DFT results

Crystal	Space group	System	Theory	Remark	Result
InSb (indium antimonide)	P4/nmm	-	LDA	-	lowest optical phonon at the zone centre (negative if imaginary) 45.58 cm⁻¹
MnNbTa	Imma	-	PBEsol	-	lowest optical phonon at the zone centre (negative if imaginary) 75.88 cm⁻¹
CuTe₄Zn₃	P-43m	(110)-plane biaxial strain: +2%	PBEsol	-	lowest optical phonon at the zone centre (negative if imaginary) 55.65 cm⁻¹
TeS₂ (tellurium disulfide)	R-3m	(0001)-plane biaxial strain: -1%	LDA	-	lowest optical phonon at the zone centre (negative if imaginary) 122.5 cm⁻¹
PdAu2InSb2	P-4m2	-	PET-OMat-S (machine-learned potential)	-	lowest optical phonon at the zone centre (negative if imaginary) -36.43 cm⁻¹
AlAs₃Ga₃N	Cm	-	r2SCAN	-	lowest optical phonon at the zone centre (negative if imaginary) 51.55 cm⁻¹
Hg₆S₂Se₅Zn	R3m	under +2.25% shear between [0001] and [1-100]	Stillinger-Weber (force field)	-	lowest optical phonon at the zone centre (negative if imaginary) 19.79 cm⁻¹
CuInSiS4	I-4	-	r2SCAN	-	lowest optical phonon at the zone centre (negative if imaginary) 84.50 cm⁻¹; mean electronic relative permittivity 6.219; long-wavelength refractive index (mean over directions) 2.494
InY₂Zn	Fm-3m	(110)-plane biaxial strain: +0.5%	PBEsol	-	lowest optical phonon at the zone centre (negative if imaginary) 105.0 cm⁻¹
Hg4Zn3Se2Te5	R3m	-	Stillinger-Weber (force field)	-	lowest optical phonon at the zone centre (negative if imaginary) 19.15 cm⁻¹
Au₈HfScZn₂	P-1	pressurized to 1.5 GPa	MACE-MPA-0 (machine-learned potential)	-	lowest optical phonon at the zone centre (negative if imaginary) 41.57 cm⁻¹
H₃Li₃N₂	Pm	-	N12	-	lowest optical phonon at the zone centre (negative if imaginary) -227.6 cm⁻¹; mean electronic relative permittivity 3.255; long-wavelength refractive index (mean over directions) 1.804
SrAg2AlGe	Imm2	-	r2SCAN	-	lowest optical phonon at the zone centre (negative if imaginary) 57.18 cm⁻¹
ordered Cd₀.₂Zn₀.₈Se₀.₄Te₀.₆	R3m	uniaxial ε_[1-100] = +2%, ε⊥ = 0	r2SCAN	-	lowest optical phonon at the zone centre (negative if imaginary) 26.67 cm⁻¹
KNaO₄Zn₃	Cm	-	r2SCAN	-	lowest optical phonon at the zone centre (negative if imaginary) 99.18 cm⁻¹; mean electronic relative permittivity 3.668; long-wavelength refractive index (mean over directions) 1.915
ordered Sn₀.₅Ge₁.₅C	Cm	-	HSE06	-	lowest optical phonon at the zone centre (negative if imaginary) 72.00 cm⁻¹
monoclinic AgCNS	-	under +3% shear between [010] and [100]	PBEsol	-	lowest optical phonon at the zone centre (negative if imaginary) 28.41 cm⁻¹; mean electronic relative permittivity 5.067; long-wavelength refractive index (mean over directions) 2.251
ZrHfGe2O8	Immm	at 5 GPa	HSE06	-	lowest optical phonon at the zone centre (negative if imaginary) -37.55 cm⁻¹
In₂La₃S₃Se₃Y	Cm	-	PBEsol	-	lowest optical phonon at the zone centre (negative if imaginary) 35.87 cm⁻¹
MoO₆Zn₃	R3	(0001)-plane biaxial strain: +1%	r2SCAN	-	lowest optical phonon at the zone centre (negative if imaginary) 61.86 cm⁻¹; mean electronic relative permittivity 5.340; long-wavelength refractive index (mean over directions) 2.311; birefringence (extraordinary less ordinary index) -0.130
AgLu₂Pd	P4/mmm	under uniaxial strain of +1.5% in the [110] direction	HSE06	-	lowest optical phonon at the zone centre (negative if imaginary) 60.83 cm⁻¹
In3Al2P2As3	R3m	-0.5% biaxial strain in the (0001) plane	HSE06	-	lowest optical phonon at the zone centre (negative if imaginary) 38.30 cm⁻¹
FeGaRhZr	F-43m	(001) plane strained biaxially by +1.5%, remaining dimensions unchanged	PBEsol	-	lowest optical phonon at the zone centre (negative if imaginary) 177.7 cm⁻¹
AuPS₂	Cm	under uniaxial strain of +2.4% in the [001] direction	rVV10	-	lowest optical phonon at the zone centre (negative if imaginary) 83.74 cm⁻¹
ordered Zr₀.₅Ti₀.₅Fe₂	F-43m	-	PBEsol	doubtful	lowest optical phonon at the zone centre (negative if imaginary) 176.9 cm⁻¹
InGa3AlSb5	R3m	-2% biaxial strain in the (0001) plane	GAM	-	lowest optical phonon at the zone centre (negative if imaginary) 30.97 cm⁻¹
ordered Mg₀.₇₅Zn₀.₂₅Se₀.₂₅Te₀.₇₅	Cm	-	r2SCAN	-	lowest optical phonon at the zone centre (negative if imaginary) 42.84 cm⁻¹
In₂N₄ScY	C2/m	(001) plane strained biaxially by +2.4%, remaining dimensions unchanged	r2SCAN	-	lowest optical phonon at the zone centre (negative if imaginary) 88.98 cm⁻¹; mean electronic relative permittivity 8.368; long-wavelength refractive index (mean over directions) 2.893
GeNiRh₂	P4/mmm	-	HSE06	-	lowest optical phonon at the zone centre (negative if imaginary) 120.4 cm⁻¹
MnO₃Sr₂	Immm	keeping the Sr₂CuO₃ lattice	r2SCAN	-	lowest optical phonon at the zone centre (negative if imaginary) 127.5 cm⁻¹
Ga4PAsSb2	Pmm2	-	PBEsol	-	lowest optical phonon at the zone centre (negative if imaginary) 44.82 cm⁻¹
SrPbF₆ (strontium hexafluoroplumbate)	R-3m	keeping the SrGeF₆ lattice	PBEsol	-	lowest optical phonon at the zone centre (negative if imaginary) -139.3 cm⁻¹